DFT results

crystal  space group  system  theory  remark  substitution energy [eV]
Al9Pd13  P-3m1  Pt_Pd center (site 1 of 4), 1 of 26 replaced  PET-OMat-S (machine-learned potential)  -  -0.16
rubidium pentafluoroantimonate(III)  Cmcm  Pb_Sb center, 1 of 4 replaced  DFT (r2SCAN)  doubtful: two programs disagree under PBEsol  2.00
Hf5Te4  I4/m  Sr substituting for Hf (13-fold site), 1 in 15  vdW-DF-cx  doubtful: it includes the strain energy of another functional's geometry  0.64
Fe5B2Si  Fmmm  Ge substituting for Si, 1 in 4  DFT (r2SCAN)  doubtful: it includes the strain energy of another functional's geometry  0.84